Simulation summary

[PET-MAD-S 1.6 (machine-learned potential)] Bi1 Mg2 N1 in #166: energy of formation = -0.6 eV/atom